Simulation summary

crystal, space group, functional, electron DOS effective mass [m_0], effective conduction band density of states (300 K) [per cm³], spacing of the two lowest CBs [eV], effective mass of a hole (m*h) [m_0], DOS effective mass m*_DOS (holes) [m_0], NV (300 K) [per cm³]
Tl3NdY2Se6, C2/m, r²SCAN+rVV10, 3.0, 1.3e+20, 0.05, 0.29, 0.30, 4.2e+18